| formula | space group | system | method | result |
|---|---|---|---|---|
| orthorhombic Ba₃HfZr₂O₉ | Cmmm, orthorhombic | +1.5% biaxial strain in the (001) plane | PBEsol | average electron effective mass 0.48 m₀ |
| InBN2 | R3m | - | optB88-vdW | average electron effective mass 0.16 m₀ |
| Ti3W2Si3 | P63/mcm | - | PBEsol | formation energy per atom -0.6 eV/atom |
| hexagonal MgZn₂O₃ | P6₃mc, hexagonal | - | PBEsol | volume per atom 12 Å^3/atom |